formula	symmetry	case	method	result
monoclinic ZrO2	P2_1/c	complex formed by the H interstitial and a missing O atom (H_i–v_O), -1 charge state, on the oxygen site with 4 zirconium neighbors between 2.15 and 2.27 Å	DFT-r2SCAN	Bader charge of one Zr atom 2.9 Å from the defect center 2.17 e; Bader charge of one O atom 2.9 Å from the defect center -1.32 e; Bader charge of one O atom 3.0 Å from the defect center -1.37 e; Bader charge of one O atom 3.1 Å from the defect center -1.30 e; q_Bader(O) for one atom 3.2 Å from the defect center (lower of 2 distinct values at this distance) -1.38 e; net Bader charge of one oxygen atom located 3.2 Å from the center of the defect, for the higher-valued of 2 kinds of site there -1.29 e
HfZrO4	Pc	F at the O position (FO), polar orthorhombic polymorph, (001) planes occupied alternately by hafnium and zirconium, defect of net charge -1 at the oxygen position 2.03 to 2.16 Å from 2 Zr and 2.13 Å from 1 Hf	DFT-r2SCAN	q_Bader(Zr) for one atom 2.2 Å from the defect center (lower of 2 distinct values at this distance) 2.23 e; net Bader charge of one zirconium atom located 2.2 Å from the center of the defect, for the higher-valued of 2 kinds of site there 2.67 e; Bader charge of one Hf atom 2.3 Å from the defect center 2.67 e; Bader charge of one O atom 2.4 Å from the defect center -1.36 e; Bader charge of one O atom 2.5 Å from the defect center -1.34 e; Bader charge of one O atom 2.6 Å from the defect center -1.32 e